## CeBaNaSbO6 (space group No. 216), -1.5% uniaxial strain along [111]
DFT (PBEsol) results
remark: doubtful: the cells may differ in a second way, such as a distortion that only some of them made, so their differences needn't come from the stated change
mean nearest-neighbour (NN) spacing: 2.183 Å
distance from cerium to the closest atom in its first coordination shell: 2.193 Å
largest Ce–ligand distance in the first coordination shell: 2.204 Å